Computed values

[r2SCAN+rVV10] chalcopyrite lithium indium telluride [I-42d, no. 122]: effective mass of electrons = 0.28 m_0
[r2SCAN+rVV10] NaSbSe2 [C2/c, no. 15]: effective mass of electrons = 0.27 m_0
[r2SCAN] Mg3P2 [P-3m1]: effective mass of electrons = 0.35 m_0
[r2SCAN] NbSe2I2 [C2/m, no. 12]: effective mass of electrons = 1.37 m_0
[r2SCAN] bromargyrite (silver bromide): effective mass of electrons = 0.22 m_0 [experimental value: electron mass 0.3 m_e (polaron mass, low magnetic field, approximate, cyclotron resonance)]
[r2SCAN] La2MgSnO6 [R-3]: effective mass of electrons = 1.75 m_0
[r2SCAN] SrGa4O7 [C2/c]: effective mass of electrons = 0.38 m_0
[r2SCAN+rVV10] CrCl3 [P63/mcm]: effective mass of electrons = 3.82 m_0